Ag2ZnIBr3 (R-3m)
functional: r2SCAN+rVV10
formation energy: -0.6 eV per atom

rhombohedral TlScF₆ (R-3)
functional: optB86b-vdW
formation energy: -2.9 eV per atom

orthorhombic Nd₄Ni₂PbSb₃ (Cmm2)
functional: DFT (r2SCAN)
formation energy: -1.0 eV per atom

hexagonal SrNbB₄ (P6/mmm)
functional: DFT (PBE)
formation energy: -0.4 eV per atom

trigonal KB₄O₆Br (P3)
functional: DFT (r2SCAN)
formation energy: -2.4 eV per atom

tetragonal Rb₃BN₂ (I4/mmm)
functional: r2SCAN+rVV10
formation energy: -0.5 eV per atom

SmTiO3Cl (C2/m)
functional: DFT (r2SCAN)
formation energy: -3.4 eV per atom

rhombohedral Ni₄GaGe₃ (R3)
functional: DFT (r2SCAN)
formation energy: -0.2 eV per atom

monoclinic Pt₄BiP₆ (C2/c)
functional: DFT (r2SCAN)
formation energy: -0.7 eV per atom

monoclinic Zn₃AsI₃ (Pm)
functional: DFT (r2SCAN)
formation energy: -0.5 eV per atom

orthorhombic ZrTeSe₄ (Cmc2₁)
functional: optB86b-vdW
formation energy: -0.7 eV per atom

SrNbO2N (Ima2)
functional: r2SCAN+rVV10
formation energy: -2.6 eV per atom

tetragonal CaCdClF₃ (P4/nmm)
functional: r2SCAN+rVV10
formation energy: -3.1 eV per atom

Pd3Tl (I4/mmm)
functional: DFT (PBE)
formation energy: -0.2 eV per atom

rhombohedral LiBiO₃ (R3c)
functional: DFT (r2SCAN)
formation energy: -1.3 eV per atom

trigonal MgIBr (P-3m1)
functional: r2SCAN+rVV10
formation energy: -1.4 eV per atom

tetragonal Gd₂ScO₄Cl (I4mm)
functional: DFT (r2SCAN)
formation energy: -3.5 eV per atom

orthorhombic KSiN₂H (Pca2₁)
functional: r2SCAN+rVV10
formation energy: -0.8 eV per atom

β-WP₂
functional: DFT (r2SCAN)
formation energy: -0.4 eV per atom

cubic TmH₂ (Fm-3m)
functional: DFT (r2SCAN)
formation energy: -0.8 eV per atom
expt.: formation enthalpy = -53.8 kcal/mol (from dissociation pressures)

LaInS3 (Pnma)
functional: DFT (r2SCAN)
formation energy: -1.6 eV per atom

PrIr3B2 (P6/mmm)
functional: DFT (r2SCAN)
formation energy: -0.7 eV per atom

tetragonal La₃Ac₂Ni₆Si₆ (I4/mmm)
functional: r2SCAN+rVV10
formation energy: -0.7 eV per atom

CdBr2 (P-3m1)
functional: r2SCAN+rVV10
formation energy: -1.0 eV per atom
expt.: CdBr2 (R-3m): formation enthalpy = -314.6 kJ/mol (298 K)